Simulation summary

crystal  symmetry  case  method  remark  result
2H-MoS2 (P63/mmc) with Nb on 3.12% of the Mo sites (5.8×10²⁰ cm⁻³)  -  bulk layered crystal, periodic array of neutral dopants, at the undoped r2SCAN+rVV10 lattice, no spin-orbit coupling  TASK on r²SCAN+rVV10 geometries  not checked against measurements  energy of the conduction valley at K relative to the valley between Γ and K (undoped host) -0.072 eV; change on doping in the energy of the conduction valley at K relative to the valley between Γ and K 0.016 eV
clean Pd(111)  -  ordered monolayer of the carboxylic acid C5H10O2 (R-COOH → RCOO* + ½ H2, R = butyl)  rev-vdW-DF2  not checked against measurements; r2SCAN+rVV10's magnetism here may be an artefact; a small difference, which magnifies errors  reaction energy per added molecule (on going from 3.81 to 4.36 per nm², negative if favourable) -0.8 eV; reaction energy per added molecule (on going from 4.36 to 5.09 per nm², negative if favourable) 0.1 eV
solid La(C5HMe4)3 (C5HMe4 has SMILES Cc1c(C)c(C)[cH-]c1C)  -  molecular crystal, space group R-3, 2 formula units per primitive cell, hypothetical packing copied from the Ce analogue  rev-vdW-DF2  this method missed its lab check on differences between like compounds; melting and decomposition are ignored; this method overstates metal-organics' vapor pressures, on average over tenfold; this functional's sublimation energies depend on the pseudopotentials  log10 of the vapor pressure in Pa (25 °C) -8.8; log10 of the vapor pressure in Pa (200 °C) 0.8; log10 of the vapor pressure in Pa (250 °C) 2.3; log10 of the vapor pressure in Pa (300 °C) 3.6; sublimation temperature at a vapor pressure of 1 Torr 516 K
clean Re(0001)  -  ordered monolayer of the thiol C10H5F17S (R-SH → RS* + ½ H2, R = 1H,1H,2H,2H-perfluorodecyl), 3.05 molecules per nm², 1 per cell  optB88-vdW on rev-vdW-DF2 geometries  this kind of calculation missed its lab check; such changes were mostly too negative; noisy by about 0.05 eV  change in work function on coating -0.20 eV
monoclinic HfO2  P21/c  Sr_Hf-W_Hf, charge -2, spin 1, about C1 symmetry, nucleus: Hf with 7 O at 2.04 to 2.24 Å, 3.39 Å from the atom with the most spin  HSE06  hardly checked against measurements for such a metal; the isotropic part lacks core polarization  isotropic ¹⁷⁷Hf hyperfine coupling a 8.47 MHz; axial ¹⁷⁷Hf hyperfine coupling b (A∥ = a + 2b) 0.25 MHz
strontium oxide (SrO)  Fm-3m  brittle cleavage parallel to the (211) crystallographic plane, cut between atomic planes 1.05 Å apart, with Sr and O outermost on both sides  r2SCAN  not checked against measurements; may depend on the slab's thickness  relaxed work of separation (both faces together, in the 1×1 cell) 3.05 J/m²
diffusion of the pair of substitutional As and a vacancy on Si sites along the Σ5 (001) twist grain boundary in diamond-cubic Si  -  charge 0  HSE06  not checked against measurements  migration barrier (along [-130]) 2.72 eV
Ge diffusion along the [1-210] symmetric tilt boundary with a (10-11) boundary plane in hcp Ru  -  -  PBEsol  the same calculation in r2SCAN missed its lab check  energy of the substitutional Ge above the most stable state of Ge there 0.00 eV; energy of the pair of substitutional Ge and a vacancy on Ru sites above the most stable state of Ge there 1.93 eV
clean Mo(110)  -  band of the symmetric Mo-Cl stretch of Cl bonded to three Mo (mixed with the symmetric W-Cl stretch of Cl bonded to Mo and W; one mode per cell) at the reacting site after the step WCl5 → WCl4* + Cl*, 1.1 nm² cell  rev-vdW-DF2  such values missed their lab check in r2SCAN+rVV10; the product may have lower forms  harmonic wavenumber 297 cm-1
w-Al0.67Sc0.33N(0001) capacitor (Pt(111) electrodes, shorted, V = 0)  -  8 cation planes thick, ordered alloy with zigzag chains of the rarer cation, fcc Pt strained to fit the film, abrupt single-domain model, polarized from bottom to top, with one N vacancy in the layer of cation plane 4 from the bottom, one per 55 Å², neutral cell  r²SCAN+rVV10  not checked against measurements  distance from the emptied site to the nearest Sc (after relaxation) 2.09 Å; distance from the emptied site to the nearest N (after relaxation) 2.99 Å; distance from the emptied site to the nearest Al (after relaxation) 1.92 Å
single Fe atom adsorbed on clean InP(110)  -  -  r²SCAN+rVV10  this method missed its lab check on metal adatoms; functionals disagree on its spin; one such structure, met by chance  adsorption energy from the free atom, once it has entered or rearranged the surface -3.669 eV
hydroxylated β-Ga2O3(010) at a terminal OH coverage of 5.8 nm⁻² and a bridging OH coverage of 5.8 nm⁻²  -  F atom (bonded to Mo; F-Mo 1.86 Å) of intact adsorbed MoF6, coverage 0.73 per nm²  r²SCAN ΔSCF on r²SCAN+rVV10 geometries  not checked against measurements; at best metastable, as a reacted form is lower; a bond of the surface opens  initial-state part of the F 1s shift (relative to F bonded to Mo in gaseous MoF6) -1.58 eV
sapphire (Al2O3)  -  Cl_O-N_O, in its lowest form at each charge  HSE06  not checked against measurements  relaxation volume (charge +2, Fermi level at the valence band top) 14.5 Å³; relaxation volume (charge +2, Fermi level at the conduction band bottom) 30.9 Å³; slope of the formation energy with tensile biaxial strain in the (001) plane (charge +2, Fermi level at the valence band top) -241 meV/%; slope of the formation energy with tensile strain under uniaxial stress along [100] (charge +2, Fermi level at the valence band top, minimum over orientations) -112 meV/%; slope of the formation energy with tensile strain under uniaxial stress along [100] (charge +2, Fermi level at the valence band top, maximum over orientations) -53 meV/%
magnesium cadmium telluride (Mg3CdTe4)  P-43m  Ge_Te defect, an ordered alloy  HSE06  spin-orbit coupling matters here, and is left out; the host's gap may be too narrow  transition level above valence band (+4/+2) 0.33 eV; transition level below conduction band (+4/+2) 2.42 eV; transition level above valence band (+2/0) 0.83 eV; transition level below conduction band (+2/0) 1.93 eV; transition level above valence band (0/-1) 1.47 eV; transition level below conduction band (0/-1) 1.29 eV
MgZnO2  Pmc21  Ce on Mg's site, an ordered alloy  r²SCAN with HSE06 band edges  an unsure finite-size correction; such peaks were too low in GaN; not checked against measurements  emission peak if radiative (hole capture at charge +1) 1.33 eV
O* on Si-terminated PtSi(011) (b < a < c) pre-covered with 15.8 Si nm⁻²  -  1.58 nm² cell  rev-vdW-DF2  this method missed its lab check on clean surfaces; the search may have missed a lower arrangement of the layer  formation energy (against H2O(g) and H2(g)) -1.03 eV
Ta  Im-3m  interstitial B, most stable site, B next to 6 Ta  r2SCAN  -  vibrational energy ħω of B in the fixed host (lowest of three modes) 70 meV; vibrational energy ħω of B in the fixed host (middle of three modes) 70 meV; vibrational energy ħω of B in the fixed host (highest of three modes) 103 meV
Pt  Fm-3m  free-standing (111) nanofilm (thickness 0.68 nm), 3 atomic layers, with 7.5 H atoms/nm² adsorbed in an ordered layer on the top face, 300 K, current along [10-1]  PBEsol + non-self-consistent spin-orbit coupling  not checked against measurements  ballistic conductance per width 11.3 G₀/nm; ballistic conductance per cross-sectional area 1.29 ×10¹⁵ S/m²; ratio to the bulk's ballistic conductance per area 0.731; ratio to the bulk's conductivity (at the same constant relaxation time) 0.575; ratio to the clean film's ballistic conductance (along the same crystal direction) 0.805
α-cristobalite SiO2(101) with 4.9 Cl per nm² and adsorbed OH  -  coverage 0.61 per nm², reacted: its O on 1 Si, Cl came loose from the slab, and in the surface 1 Si-Cl bond opened  rev-vdW-DF2//r²SCAN+rVV10  not checked against measurements; other products may be lower  reactive adsorption energy from the gas (negative if exothermic) -1.51 eV
gallium zinc oxide (amorphous, 1 Ga per 5 Zn)  -  O atom (bonded to 4 Zn; 2.85 Å from the defect) at an O vacancy holding one H (charge -1; as H on metal; the missing O was bonded to 1 Ga and 2 Zn; nearest metals Ga at 1.5 Å, Zn at 1.5 Å, Zn at 1.9 Å, Zn at 3.1 Å and Zn at 3.2 Å)  r2SCAN  such values missed their lab check; a learned potential made the glass; it may ionize in a larger cell; metals trap two of the electrons, and in HSE06 such forms are almost never as stable as charge +1  quadrupole coupling C_Q of ¹⁷O 4.80 MHz; field-gradient asymmetry η 0.47
individual Sn atom on the (0001) surface of Zr  -  -  PBEsol  -  distance to the nearest Zr atom (at its lowest site) 2.92 Å; height above the clean surface's outermost atom (at its lowest site) 2.27 Å; magnitude of its Hirshfeld spin moment (at its lowest site) 0.00 μB
clean GaN(10-10)  -  C atom (bonded to O and Co, and to N of the surface) of intact adsorbed CoCp(CO)2, coverage 1.01 per nm²  r²SCAN on r²SCAN+rVV10 geometries  less sure, as electrons probably drifted into a level that the hole pulls down  Bader charge of C (with the core hole, counting its charge) 0.20 e; adsorbate's gain of Bader electrons with the core hole (which overstates the charge transfer) 0.92
amorphous SiBCN with 8% H (modelled as Si28B24N54C8H10)  -  reaction B-C + CH3OH → B-OCH3 + H-C of one molecule with one B-C bond, at one 1.64 Å bond picked for a low transition state, with the attacked B bonded to 1 N and 2 C, and the leaving C to 2 B and 2 Si at angles of 91°, 117° and 121° to the bond, in the product  r²SCAN+rVV10  the glass is a bond-switching model; the molecule splits at another bond first  Bader charge of the attacked B 2.14 e; Bader charge of the leaving C -2.05 e; Bader charge of the molecule's O -1.38 e; Bader charge of the transferred H 0.03 e
titanium silicide (TiSi)  Pnma  vacancy-mediated migration of lithium, on Si's site, paired with a vacancy of Si, axes b < c < a  RPBE on r²SCAN geometries  not checked against measurements  solute-vacancy binding energy (positive if they attract) -0.03 eV